| crystal | space group | system | method | remark | result |
|---|---|---|---|---|---|
| GaAlP2 | P3m1 | - | PET-MAD-S 1.6+D3(BJ) (machine-learned potential) | without LO-TO splitting | highest phonon wavenumber at q = 0 (without LO–TO splitting) 442 cm⁻¹ |
| β-germanium nitride | - | biaxial ε_∥ = +2.4%, (0001) plane | DFT (PBEsol) | - | volume 13.0 A^3/atom |